cubic copper (Cu) (space group Fm3̄m, cubic), H_i–S_Cu defect pair, 108-atom host supercell, defects separated by 2.49 Å, no host atom adjacent to both, 5 copper atoms next to the hydrogen by r2SCAN → change in relaxation volume upon pair formation 1.8 Å^3, max. displacement of a matrix atom 0.11 Å, Bader charge on H -0.28 e, shortest H-Cu interatomic distance 1.66 Å, Bader charge on S -0.74 e, shortest S-Cu interatomic distance 2.32 Å
cubic molybdenum (Mo) (space group Im3̄m, cubic), interstitial N paired with interstitial O, cell with 108 lattice sites, solute–solute distance 2.86 Å, 1 bridging host atom, N 6-fold and O 5-fold coordinated to Mo by r2SCAN → change in relaxation volume upon pair formation -0.4 Å^3, max. displacement of a matrix atom 0.41 Å, Bader charge on N -1.50 e, shortest N-Mo interatomic distance 1.96 Å, Bader charge on O -1.26 e, shortest O-Mo interatomic distance 1.96 Å
Al (space group Fm-3m), H-S pair (interstitial H and S off-centre on a vacant Al site), 108-site supercell, 4.40 Å apart, sharing 1 host neighbour, H beside 4 Al, S beside 4 Al by r2SCAN → change in relaxation volume upon pair formation -0.5 Å^3, max. displacement of a matrix atom 0.14 Å, Bader charge on H -1.16 e, shortest H-Al interatomic distance 1.84 Å, Bader charge on S -1.80 e, shortest S-Al interatomic distance 2.38 Å